DFT results

According to HSE, Ti4As2O11 (C2/c) has a calculated E_gap of 3.49 eV.
According to DD-r²SCANH with spin-orbit coupling, Mg1 S1 Se2 Zn2 (Cmc21) has a calculated E_gap of 3.74 eV.